Simulation summary

When the Ia-3 phase of In2O3 with antimony incorporated at 1.56% of its indium sites (4.8×10²⁰ dopants per cm³) (periodic array of neutral dopants, site beside 6 O, at the undoped r2SCAN lattice, no spin-orbit coupling) is calculated with r²SCAN (remark: the same calculation in HSE06 missed its lab check; the Fermi level is uncertain), the Fermi level above the valence band edge is 2.736 eV and the rise of the absorption edge is 1.103 eV. When the band of the bend of OH bonded to Al and Zn (the lower in wavenumber of 2 such; one mode per cell) at the reacting site after the step O-AlCl2* + H2O → O-AlCl(OH)* + HCl (earlier: AlCl3 monomer binds at O-H and loses Cl as HCl) on amorphous InGaZnO4 with 6.9 OH/nm² (1.2 nm² cell) is calculated with rev-vdW-DF2 (remark: not checked against measurements; one small patch, and a learned potential made the glass; the product may have lower forms), the infrared intensity (per cell, field normal to the surface) is 1.5 km/mol. When a near-interface N dangling bond with mixed back bonds (two Ga, one Al) for Si3N4 on polar-oriented Al0.25Ga0.75N (0.9 Å into the Al0.25Ga0.75N from interface 2, the N face, (000-1), of Al0.25Ga0.75N against Si3N4, total charge 0, reaction: N-H + H′2 → N-H′ + HH′) is calculated with HSE06 (remark: one path at one site in one model; not checked against measurements), the forward barrier is 2.09 eV, the reverse barrier is 2.09 eV and the reaction energy (final less initial state) is 0.00 eV. When the reaction Ge2H5* → GeH2* + GeH3* (decomposition of an adsorbed fragment; the group's GeH3 moves to a surface Ge atom that is three or more bonds from its site, and its Ge atom bonds to a surface Ge atom that is bonded to its site) at the two atoms of one dimer (Ge-Ge2H5 and Ge-H) on otherwise clean Si(001)-2×1, with its top layer of Ge (2.36 nm² cell) is calculated with transition-state theory on HSE06-D3(BJ)//r2SCAN+rVV10 (remark: r2SCAN+rVV10 missed its lab check on barriers; a lower path may exist; other bonds change too; the reference surface relaxed to a lower form), the log10 of the rate constant of crossing the barrier in s⁻¹ (400 °C) is -3.9, the log10 of the rate constant of crossing the barrier in s⁻¹ (600 °C) is 0.2, the log10 of the rate constant of crossing the barrier in s⁻¹ (800 °C) is 2.8 and the log10 of the rate constant of crossing the barrier in s⁻¹ (1000 °C) is 4.6. When a complex of iron incorporated on the gallium sublattice and tin incorporated on the gallium sublattice in β-Ga2O3 (in its lowest form at each charge) is calculated with DD-r2SCAN (remark: the supercell may bias an open shell's anisotropy; not checked against measurements), the slope of the formation energy with tensile biaxial strain in the (001) plane (charge +1, Fermi level at the valence band top) is -130 meV/% and the slope of the formation energy with tensile strain under uniaxial stress along [100] (charge +1, Fermi level at the valence band top) is -24 meV/%. We ran r2SCAN+rVV10 on O adsorbed on clean Ir(100), coverage 27.2 nm⁻² (1.18 nm² cell) (remark: a rebuilt layer, which a real surface needn't reach) and found that its mean Bader charge (added O bonded to 3 Ir, with at least one of those over 0.6 Å above it) is -0.90 e and its mean O-Ir bond length (added O bonded to 3 Ir, with at least one of those over 0.6 Å above it) is 1.971 Å. When a Hf atom (bonded to 5 O at 1.93 to 2.13 Å; 2.1 Å from the defect's centre; 1.5 Å into the amorphous HfO2 from the interface) at an O vacancy (charge 0; 0.5 Å into the amorphous In3GaZn2O8 from the interface) in a stack of amorphous In3GaZn2O8 with an amorphous HfO2 overlayer is calculated with HSE06 ΔSCF (remark: atoms' shifts narrowly missed their lab check; one small model of the interface; the frozen core made Hf's shifts 21% too large in test molecules), the core-level Hf 4f binding-energy shift (relative to the mean line inside the amorphous HfO2 without the defect) is -0.21 eV. We ran a mean-field microkinetic model on optB88-vdW//rev-vdW-DF2 (worse than guessing on published processes) on thermal (plasma-free) ALD of W on W(110), WCl5 + (CH3)2NNH2 chemistry (doses: 10 Pa for 2 s then 100 Pa for 10 s, with 5 s purges) (remark: this model missed its lab check; saturation is unsure, as dense layers rebuild the surface; no growth of W, with solid C favoured; that may be false, as this functional puts deposition too far uphill) and found that its net W growth per cycle (400 °C) is 0.00 atoms/nm². When a single Sb adatom on bare wurtzite ZnO(10-10) (unreacted with the surface) is calculated with r2SCAN+rVV10 (remark: this method missed its lab check), the binding energy against the free atom (positive if bound) is 1.81 eV. When the reaction Rh(EtCp)(chd)* → Rh(cyclo[C(CHCH3)CHCHCHCH])(chd)* + H* on Rh(211) precovered with 7.9 O per nm² (1.78 nm² cell, chd: 1,3-cyclohexadiene) is calculated with RPBE//rev-vdW-DF2 (remark: the layer rearranges into a higher form than its reference, and a lower one may exist), the energy of the transition state relative to the gas-phase reactant is 2.60 eV. When a surface Ru atom (bonded to 9 Ru, and to O of the adsorbate; 1.2 Å below the adsorbate-free surface's top heavy atom) beside intact adsorbed (3-aminopropyl)triethoxysilane on Ru(0001)-p(2×2)-O (θ = 1/4, hcp sites) (coverage 0.57 per nm²) is calculated with r2SCAN on r2SCAN+rVV10 geometries, the Bader charge of Ru (ground state) is 0.10 e and the Bader charge of Ru (with the core hole, counting its charge) is -0.18 e. We ran PBEsol ΔSCF on r2SCAN+rVV10 geometries on a surface O atom (bonded to H and Ta, and to Al of the adsorbate; 0.8 Å below the adsorbate-free surface's top heavy atom; one of 2 alike) beside the adsorbed product of the step O-H* + AlCl3 → O-AlCl2* + HCl on amorphous Ta2O5 with 4.7 OH groups/nm² (coverage 0.79 per nm²) (remark: its lab check passed, but had no case like this; one small patch, and a learned potential made the glass; the surface is metastable, as it has a lower form; the product may have lower forms) and found that its core-level O 1s binding energy (from the vacuum level of the adsorbate-free surface, calibrated to one measured line) is 536.88 eV and its core-level O 1s binding-energy shift (relative to the substrate's own line) is 1.54 eV. When a complex of magnesium incorporated on the silicon sublattice and scandium incorporated on the silicon sublattice in 4H-SiC (4H polytype, charge +1, spin 2, on the hexagonal site of Si and the quasi-cubic site of Si, about Cs symmetry, nucleus: C with 3 Si at 1.85 to 1.87 Å and 1 Mg at 2.12 Å, 5.84 Å from the atom with the most spin, mean of 2 alike) is calculated with DD-PBE0 on HSE06 geometries (remark: the ground state is unsure), the isotropic ¹³C hyperfine coupling a is 8.35 MHz, the axial ¹³C hyperfine coupling b (A∥ = a + 2b) is 10.7 MHz and the net spin on the atom (in its Voronoi cell) is 0.459 electrons. We ran PBEsol + Landauer transport on the C54 TiSi2 (131) twin boundary with Ni substituting for Si (2.74 solute atoms per nm², with a the shortest axis and c the longest) (remark: the same calculation in r2SCAN missed its lab check on pure metals' clean boundaries; may not be converged) and found that its specific resistance added to the clean boundary's is 0.010 fΩ m², its specific resistance is 1.93 fΩ m², its mean electron reflection probability is 54.7 % and its Landauer conductance per area is 0.2825 ×10¹⁵ S/m². We ran r²SCAN on a Ga atom (bonded to 4 O; 3.18 Å from the defect) at an O vacancy (charge +2; the missing O was bonded to 1 Ga and 3 Zn; nearest metals Zn at 2.2 Å, Ga at 2.2 Å, Zn at 2.2 Å, Zn at 2.6 Å and Ga at 3.2 Å) in a-In–Ga–Zn–O with cation ratio In:Ga:Zn = 2:1:3 (remark: such values missed their lab check; a learned potential made the glass; includes a lasting rearrangement of the glass) and found that its quadrupole coupling C_Q of ⁷¹Ga is 21.1 MHz and its field-gradient asymmetry η is 0.58. We ran HSE06 on r2SCAN geometries on Te-doped BP (F-43m, 3.12% of P sites substituted, 1.3×10²¹ cm⁻³) (periodic array of neutral dopants, at the undoped r2SCAN lattice, no spin-orbit coupling) (remark: this method missed its lab check) and found that its Fermi level above the valence band edge is 2.189 eV, its optical effective mass of the electrons is 0.411 m_e and its unscreened plasma energy is 2.12 eV. We ran r2SCAN ΔSCF on r2SCAN+rVV10 geometries on an O atom (in C4MoO4; bonded to C) of reacted Mo(CO)6 (split into C4MoO4 (on Ti), C (on Ti), O (on Ti) and CO (on Ti)) on bare Ti(0001) (coverage 0.84 per nm²) (remark: not checked against measurements; other products may be lower; a charge-transfer final state, so the main line may lie higher) and found that its core-level O 1s binding-energy shift (relative to O bonded to C in gaseous hexacarbonylmolybdenum, after adding the adsorbate-free surface's work function) is -3.22 eV and its final-state (screening) part of the O 1s shift (relative to O bonded to C in gaseous hexacarbonylmolybdenum, after adding the adsorbate-free surface's work function) is -2.43 eV. We ran r²SCAN on antisite indium on the arsenic sublattice in CuAu-I ordered In0.5Ga0.5As (P-4m2) (an ordered alloy, in its lowest form at each charge) (remark: not checked against measurements) and found that its lowest principal value of the elastic dipole (positive if it expands the crystal) (charge 0) is -6.7 eV, its middle principal value of the elastic dipole (positive if it expands the crystal) (charge 0) is 8.9 eV and its highest principal value of the elastic dipole (positive if it expands the crystal) (charge 0) is 11.3 eV. We ran one-shot HSE06 on r2SCAN+rVV10 orbitals and geometries on a freestanding ZrO2 membrane with (011) faces and 8 cation layers, derived from the polar oIII polymorph (Pca2_1) (polar axis c, 1×2 cell, with 1 × (O²⁻ added on the positive face and O²⁻ taken off on the negative face) per 76 Å² cell) (remark: not checked against measurements; the bare film is only metastable) and found that its energy change from the bare film (per pair of charges put on the faces, negative if favorable) is -1.010 eV and its change in ionisation energy from the bare film (from the bulk band edge, mean of both faces) is 0.20 eV. When the Al_Si–H complex near the interface between SiO2 and the polar faces of 4H-SiC (0.6 Å into the 4H-SiC from interface 1, the Si face, (0001), of 4H-SiC against SiO2) is calculated with HISS (remark: one site in one model; its depth differs with its charge; not checked against measurements), the binding energy (positive if bound) relative to a free H atom (charge 0 before and after) is 4.00 eV, the binding energy (positive if bound) relative to a free H atom (Fermi level at the VBM of 4H-SiC) is 4.00 eV, the binding energy (positive if bound) relative to a free H atom (Fermi level at mid-gap of 4H-SiC) is 2.59 eV and the binding energy (positive if bound) relative to a free H atom (Fermi level at the CBM of 4H-SiC) is 0.75 eV. We ran DD-PBE0 on HSE06 geometries on a complex of a phosphorus vacancy defect and hydrogen at an interstitial site in GaP (charge -1, spin 1/2, about Cs symmetry, nucleus: P with 4 Ga at 2.35 to 2.40 Å, 2.4 Å from the atom with the most spin) (remark: the isotropic part lacks core polarization) and found that its isotropic ³¹P hyperfine coupling a is 192 MHz and its axial ³¹P hyperfine coupling b (A∥ = a + 2b) is 19.4 MHz. We ran RPBE ΔSCF on r2SCAN+rVV10 geometries on a Si atom (in C3H9Si; bonded to 3 C, and to O of the surface) of reacted SiMe3Cl (split into C3H9Si (on O) and Cl (on Pt)) on Pt(111)-(2×2) with 0.25 ML of O in fcc sites (coverage 0.94 per nm²) (remark: its lab check passed, but had no case like this; other products may be lower) and found that its core-level Si 2p3/2 binding energy (from the Fermi level, calibrated to one measured line) is 100.06 eV. We ran RPBE on rescaled PBEsol geometries on the close-packed B-type step (triangular microfacet) on the Ti-terminated (111) surface of TiN (Fm-3m) (unreconstructed, one layer high, from the vicinal (332) surface with terraces 13.8 Å wide, lowest-energy edge termination in PBEsol at midway chemical potentials, whose least coordinated atom is Ti with 3 neighbours, with 0.67 more N atoms per period than the crystal and its terraces would have) (remark: the same calculation in r2SCAN+rVV10 missed its lab check; the unreconstructed terrace may be unstable against steps) and found that its step formation energy per period (chemical potentials midway between the pure elements' limits) is -532 meV, its step formation energy per length (chemical potentials midway between the pure elements' limits) is -175.7 meV/Å, its step formation energy per period (Ti-rich, at pure Ti's chemical potential) is 491 meV and its step formation energy per period (N-rich, at pure N's chemical potential) is -1555 meV. We ran r²SCAN on a complex of chlorine incorporated on the selenium sublattice and a tungsten vacancy defect in 2H-WSe2 (2H polytype, at the measured lattice, charge 0, C1 but nearly Cs symmetry, atom: the defect's Cl, with 2 W as neighbours) (remark: the ground state's spin is unsure) and found that its on-site force constant (stiffest axis, with all other atoms held) is 10.5 eV/Å², its on-site force constant (middle axis, with all other atoms held) is 9.67 eV/Å² and its on-site force constant (softest axis, with all other atoms held) is 4.73 eV/Å². When Ir on Al's site in α-Al2O3 (R-3c) (charge -3, spin 1/2, about C1 symmetry, nucleus: O with 3 Al at 1.78 to 1.88 Å, 2.55 Å from the atom with the most spin) is calculated with r2SCAN on HSE06 geometries (remark: this charge is never the stable one; in a test radical the isotropic part was over 25% off the all-electron value), the isotropic ¹⁷O hyperfine coupling a is -17.6 MHz and the axial ¹⁷O hyperfine coupling b (A∥ = a + 2b) is -3.55 MHz. When tin incorporated on the tellurium sublattice in ordered Mg0.75Cd0.25Te (P-43m) (an ordered alloy) is calculated with HSE06 (remark: a further charge may be stable), the highest stable charge is 4 e and the lowest stable charge is -2 e. When adsorbed CH3C(CH)C(CH)CH3 on Al/Ru-terminated RuAl(110) is calculated with r2SCAN+rVV10//rev-vdW-DF2 (remark: the same calculation in rev-vdW-DF2 missed its lab check; the slab's lower magnetic state isn't used), the formation energy (against CH4(g) and H2(g)) is 5.08 eV. When Tm:Hf0.5Zr0.5O2 in the antipolar Pbca phase, 12.5 cation% Tm, with compensating V_O on 3.12% of O sites (stress-free, one quasi-random Hf14Zr14Tm4O62 cell) is calculated with r2SCAN+rVV10 (remark: not checked against measurements), the shortest edge of the pseudocubic cell is 5.055 Å, the middle edge of the pseudocubic cell is 5.119 Å and the longest edge of the pseudocubic cell is 5.252 Å. We ran r2SCAN+rVV10 on the band of the rock of CH3 bonded to Si (mixed with the antisymmetric Si-C stretch of CH3 bonded to Si; motion of the slab's own bonds; the 3rd highest in wavenumber of 3 such; 9 modes per cell) on α-cristobalite SiO2(101) with 2.4 OSiMe3 and 2.4 OH per nm² (1.6 nm² cell) (remark: not checked against measurements; one of several forms of this termination; less sure, as it couples to atoms that were held) and found that its infrared intensity (per cell, field normal to the surface) is 2.5 km/mol. When interstitial H in amorphous Sn-Zn-O with an Sn/Zn atomic ratio of 1/1 (155-atom sample no. 3, Fermi level at the conduction band minimum, against ½H2) is calculated with HSE06 (remark: a learned potential made the glass; not checked against measurements; includes a lasting rearrangement of the glass), the formation energy at the most stable site (charge -1, as a hydroxyl beside two trapped electrons) is -0.50 eV. We ran r2SCAN-D4//ωB97X-D3(BJ) on the product complex of the gas-phase protolysis Nb(N(CH3)2)5 + HCOOH → Nb(N(CH3)2)4(HCOO) + HN(CH3)2 (singlet) (remark: not checked against measurements) and found that its enthalpy at 298 K relative to the separated reactants is -132.6 kJ/mol. We ran r2SCAN+rVV10 on the reaction Ge-Se + HCl → Ge-Cl + H-Se of one molecule with one Ge-Se bond in amorphous GeSe2 (at one 2.5 Å bond picked for a low transition state, with the attacked Ge bonded to 3 Se, and the leaving Se to 2 Ge at an angle of 93° to the bond) (remark: not checked against measurements; a learned potential made the glass) and found that its energy of the molecule beside the bond before it reacts (relative to the free gas and the empty glass) is -0.42 eV.